First-principles data

Ga-Zn-O in the amorphous phase (Ga:Zn at. ratio 1:5), Zn atom (bonded to 4 O; 3.09 Å from the defect) at interstitial H (charge +1; as a hydroxyl; nearest metals Ga at 2.4 Å, Zn at 2.4 Å, Zn at 2.5 Å, Ga at 2.6 Å and Zn at 2.7 Å)
functional: HSE06 on r2SCAN geometries
remark: such values missed their lab check; a learned potential made the glass
C_Q (e²qQ/h) of ⁶⁷Zn: -30.2 MHz

Ga-Zn-O in the amorphous phase (Ga:Zn at. ratio 1:2), Zn atom (bonded to 3 O and 1 H; to 4 O without the defect; 1.70 Å from the defect) at interstitial H (charge -1; as H on metal; nearest metals Zn at 1.7 Å, Zn at 1.7 Å, Zn at 2.6 Å, Ga at 2.7 Å and Zn at 2.7 Å)
functional: LAK on r2SCAN geometries
remark: such values missed their lab check; a learned potential made the glass; usually not the lowest form at this charge
C_Q (e²qQ/h) of ⁶⁷Zn: 19.2 MHz

In-Zn-O in the amorphous phase (In:Zn at. ratio 1:3), Zn atom (bonded to 4 O; 2.81 Å from the defect) at an O vacancy (charge +2; the missing O was bonded to 1 In and 3 Zn; nearest metals Zn at 2.1 Å, Zn at 2.1 Å, In at 2.5 Å, Zn at 2.8 Å and In at 3.3 Å)
functional: r²SCAN
remark: such values missed their lab check; a learned potential made the glass
C_Q (e²qQ/h) of ⁶⁷Zn: 32.8 MHz
asymmetry ηQ of the quadrupole coupling tensor: 0.76

a-InGaZnO4 at a low density of 4.75 g/cm³, Zn atom (bonded to 4 O; 1.98 Å from the defect) at an O vacancy (charge +2; the missing O was bonded to 1 In and 3 Zn; nearest metals Zn at 2.0 Å, Zn at 2.5 Å, In at 2.5 Å, Zn at 2.9 Å and Zn at 3.2 Å)
functional: LAK on r2SCAN geometries
remark: such values missed their lab check; a learned potential made the glass; the sign means little, as η is near 1
C_Q (e²qQ/h) of ⁶⁷Zn: -11.5 MHz

amorphous In-Ga-Zn oxide (In:Ga:Zn = 2:1:3), Zn atom (neighbours O at 1.84, 1.85 and 1.96 Å; nearest metal In at 3.03 Å; 2.2 Å from the defect) at an O vacancy (charge +2; the missing O was bonded to 1 Ga and 3 Zn; nearest metals Zn at 2.2 Å, Ga at 2.2 Å, Zn at 2.2 Å, Zn at 2.6 Å and Ga at 3.2 Å)
functional: HSE06 on r2SCAN geometries
remark: such values missed their lab check; a learned potential made the glass; includes a lasting rearrangement of the glass
C_Q (e²qQ/h) of ⁶⁷Zn: 58.8 MHz
asymmetry ηQ of the quadrupole coupling tensor: 0.46

amorphous Ga-Zn oxide (Ga:Zn = 1:1), Zn atom (bonded to 4 O; 3.95 Å from the defect) at interstitial H (charge +1; as a hydroxyl; nearest metals Zn at 2.4 Å, Zn at 2.4 Å, Zn at 2.6 Å, Ga at 2.7 Å and Zn at 2.7 Å)
functional: HSE06 on r2SCAN geometries
remark: such values missed their lab check; a learned potential made the glass; includes a lasting rearrangement of the glass
C_Q (e²qQ/h) of ⁶⁷Zn: 24.8 MHz

amorphous In-Ga-Zn oxide (In:Ga:Zn = 5:1:3), Zn atom (bonded to 4 O; 2.50 Å from the defect) at an O vacancy with one H 2.5 Å away (charge -1; as H on metal; the missing O was bonded to 3 In and 1 Zn; the metals nearest to the vacant site are In at 1.6 Å, In at 1.8 Å, Zn at 2.7 Å, In at 2.7 Å and In at 3.3 Å)
functional: LAK on r2SCAN geometries
remark: such values missed their lab check; a learned potential made the glass; metals trap two of the electrons, and in HSE06 such forms are almost never as stable as charge +1
C_Q (e²qQ/h) of ⁶⁷Zn: -36.4 MHz

amorphous phase of In-Ga-Zn-O with 1:3:6 cation stoichiometry, Zn atom (bonded to 4 O; to 5 O without the defect; 2.49 Å from the defect) at an O vacancy holding two H (charge +2; as one H on metal and a hydroxyl; the missing O was bonded to 3 In and 1 Zn; nearest metals In at 2.2 Å, In at 2.4 Å, Zn at 2.5 Å, In at 3.1 Å and In at 3.2 Å)
functional: r²SCAN
remark: such values missed their lab check; a learned potential made the glass
C_Q (e²qQ/h) of ⁶⁷Zn: 21.5 MHz
asymmetry ηQ of the quadrupole coupling tensor: 0.76

amorphous In-Ga-Zn oxide (In:Ga:Zn = 1:3:2), Zn atom (bonded to 4 O; 2.42 Å from the defect) at interstitial H (charge -1; as a hydroxyl; nearest metals Zn at 2.3 Å, Zn at 2.4 Å, Ga at 2.6 Å, In at 2.6 Å and In at 3.0 Å)
functional: LAK on r2SCAN geometries
remark: such values missed their lab check; a learned potential made the glass; metals trap two of the electrons, and in HSE06 such forms are almost never as stable as charge +1
C_Q (e²qQ/h) of ⁶⁷Zn: -33.5 MHz

amorphous phase of In-Ga-Zn-O with 1:1:2 cation stoichiometry, Zn atom (bonded to 5 O at 1.97 to 2.18 Å), sample 7, generated by quenching, no defect introduced
functional: r²SCAN
remark: such values missed their lab check; a learned potential made the glass
C_Q (e²qQ/h) of ⁶⁷Zn: 18.8 MHz
asymmetry ηQ of the quadrupole coupling tensor: 0.58

amorphous In-Ga-Zn oxide (In:Ga:Zn = 1:1:4), Zn atom (bonded to 4 O; 3.40 Å from the defect) at an O vacancy holding one H (charge +1; as H on metal; the missing O was bonded to 2 Ga and 2 Zn; nearest metals Ga at 1.8 Å, Ga at 1.9 Å, Zn at 2.5 Å, Zn at 2.7 Å and Zn at 3.3 Å)
functional: LAK on r2SCAN geometries
remark: such values missed their lab check; a learned potential made the glass; includes a lasting rearrangement of the glass
C_Q (e²qQ/h) of ⁶⁷Zn: 14.0 MHz

amorphous phase of In-Ga-Zn-O with 3:1:2 cation stoichiometry, Zn atom (bonded to 4 O; 2.67 Å from the defect) at interstitial H (charge -1; as a hydroxyl; nearest metals In at 2.5 Å, In at 2.6 Å, Zn at 2.6 Å, Zn at 2.7 Å and Zn at 2.7 Å)
functional: r²SCAN
remark: such values missed their lab check; a learned potential made the glass; metals trap two of the electrons, and in HSE06 such forms are almost never as stable as charge +1; includes a lasting rearrangement of the glass
C_Q (e²qQ/h) of ⁶⁷Zn: -21.6 MHz
asymmetry ηQ of the quadrupole coupling tensor: 0.77

amorphous In-Ga-Zn oxide (In:Ga:Zn = 1:4:1), Zn atom (bonded to 4 O; 3.94 Å from the defect) at interstitial H (charge -1; as H on metal; nearest metals Ga at 1.6 Å, Zn at 1.8 Å, Ga at 2.8 Å, Ga at 2.9 Å and In at 3.1 Å)
functional: r²SCAN
remark: such values missed their lab check; a learned potential made the glass; usually not the lowest form at this charge; includes a lasting rearrangement of the glass
C_Q (e²qQ/h) of ⁶⁷Zn: 26.8 MHz
asymmetry ηQ of the quadrupole coupling tensor: 0.08

In-Zn-O in the amorphous phase (In:Zn at. ratio 1:2), Zn atom (bonded to 4 O; to 5 O without the defect; 3.70 Å from the defect) at an O vacancy holding one H (charge -1; as H on metal; the missing O was bonded to 3 In and 2 Zn; nearest metals In at 1.8 Å, Zn at 2.1 Å, In at 2.3 Å, In at 2.8 Å and Zn at 2.9 Å)
functional: r²SCAN
remark: such values missed their lab check; a learned potential made the glass; it may ionize in a larger cell; metals trap two of the electrons, and in HSE06 such forms are almost never as stable as charge +1
C_Q (e²qQ/h) of ⁶⁷Zn: -19.6 MHz
asymmetry ηQ of the quadrupole coupling tensor: 0.71

amorphous phase of In-Ga-Zn-O with 5:1:6 cation stoichiometry, Zn atom (bonded to 4 O; 3.41 Å from the defect) at an O vacancy (charge +2; the missing O was bonded to 1 In and 2 Zn; nearest metals In at 2.2 Å, Zn at 2.7 Å, Zn at 2.8 Å, Zn at 2.8 Å and Zn at 3.0 Å)
functional: HSE06 on r2SCAN geometries
remark: such values missed their lab check; a learned potential made the glass; includes a lasting rearrangement of the glass
C_Q (e²qQ/h) of ⁶⁷Zn: 22.5 MHz

amorphous In-Zn oxide (In:Zn = 1:5), Zn atom (bonded to 4 O; 3.89 Å from the defect) at interstitial H (charge -1; as H on metal; nearest metals Zn at 1.7 Å, Zn at 1.7 Å, Zn at 1.7 Å, Zn at 3.3 Å and Zn at 3.4 Å)
functional: LAK on r2SCAN geometries
remark: such values missed their lab check; a learned potential made the glass; usually not the lowest form at this charge
C_Q (e²qQ/h) of ⁶⁷Zn: -18.7 MHz